* Ga5PtCa (space group P4/mmm), Cd at the Ga position (12-fold site), 1 out of 20: PET-OMAD-S (machine-learned potential) substitution energy 0.20 eV
* BiCa8SbTe4Br2 (space group C222): HSE06 hole mass (harmonic mean over directions) 0.336 m_e, median energy of the optical transitions 5.134 eV
* Ca2Cu4ZnGe3 (space group P-4m2), neutral Zn-on-Ca antisite, 30-atom cell, from the pure elements: LDA (remark: doubtful: it includes the strain energy of another functional's geometry) defect formation energy 3.22 eV
* Al3Zr2Hf2 (space group Cmmm), neutral C interstitial, relative to the pure elements, supercell of 28 atoms: r2SCAN defect formation energy 1.24 eV
* Rh4ScLa2Ge3 (space group C222), Zn at the Ge position (5-fold site), 1 out of 9: PBEsol substitution energy 1.42 eV
* Ge11SiC4 (space group Pm), neutral Ge vacancy (site 7 of 11), relative to the pure elements, supercell of 48 atoms: MACE-MPA-0 (machine-learned potential) defect formation energy -0.20 eV
* AlGaInSb3 (space group Amm2), Zn at the Al position, 1 out of 4: r2SCAN lattice constant a 16.71 Å, lattice constant b 5.846 Å, lattice constant c 6.163 Å, mean distance from the doped site to its 8 nearest neighbours 3.041 Å, change in volume per atom -0.408 %
* Hf2CuLaN4 (space group Cmcm), Y at the La position, 1 out of 6: vdW-DF-C09 calculated widest gap near the Fermi level 0.227 eV, calculated gap between filled and empty levels 0.227 eV
* Sn2ZnMg3O8 (space group Imm2), neutral Zn on the Sn site, relative to the pure elements, supercell of 28 atoms: PBEsol defect formation energy 4.44 eV
* CrLaOSe2(010) surface (space group C2/m), film thickness 3.9 Å: HSE06 ionization potential 5.57 eV
* Cu6MnWSe8 (space group P-4m2): PBEsol largest spin moment on one atom 2.918 μB
* Sr2Ga6Al7Si (space group P1), far pair: PBEsol density of states within about 0.4 eV of the Fermi level 0.296 states/eV per atom, interaction energy of the pair (negative for attraction) 0.001 eV
* Ga2PdLaSi(100) surface (space group Imm2), film thickness 6.3 Å: r2SCAN density of states within about 0.2 eV of the Fermi level 0.624 states/eV per atom
* InSiTeS2, two-dimensional (2D) nanosheet: PBEsol+D3(BJ) electron affinity 4.36 eV
* Pt2BaSb2(110) surface (space group C2/m), film thickness 9.5 Å: HSE03 (remark: doubtful: it includes the strain energy of another functional's geometry) surface energy 0.60 J/m²
* CrLaS3(010) surface (space group Pnma), film thickness 7.5 Å: r2SCAN ionization potential 5.36 eV
* Si4TeS7 (space group P1): rev-vdW-DF2 (remark: doubtful: the cell and its end members may not have kept one structure) energy of mixing from SiS2 and SiTe2 in the Ibam structure 15.50 meV/atom
* YRh2Bi2 (space group Pmmn), neutral Bi vacancy (10-fold site), 30-atom cell, from the pure elements: r2SCAN defect formation energy 1.10 eV
* Cr2AlC (space group R-3m), Si substituting for Al, 1 in 7: PBEsol lattice constant a 2.802 Å, lattice constant c 19.15 Å, mean distance from the doped site to its 12 nearest neighbours 2.719 Å, change in volume per atom -1.052 %
* Ta3MoS6Se2 (space group Imm2), Bi substituting for Ta (next to 4 S and 2 Se), 1 in 6: optB88-vdW (remark: doubtful: the cells may differ in a second way, such as a distortion that only some of them made, so their differences needn't come from the stated change) density of states within about 0.4 eV of the Fermi level 0.512 states/eV per atom
* InP (space group P42/mnm): vdW-DF3-opt2 (remark: doubtful: it includes the strain energy of another functional's geometry) energy of formation -0.12 eV per atom [experimental value: InP (F-43m): formation enthalpy -88.7 kJ/mol (298 K)]
* Hg6CdTe7 (space group R3m), neutral Hg self-interstitial, calculated in a cell of 42 atoms: LDA largest spin moment on one atom 0.000 μB
* GaSrSi (space group P-6m2), In at the Ga position, 1 out of 8: PET-MAD-S 1.6 (machine-learned potential) substitution energy 0.53 eV
* Ir2SrSi2(100) surface (space group P4/nmm), film thickness 4.1 Å: SCAN+rVV10 work function 3.69 eV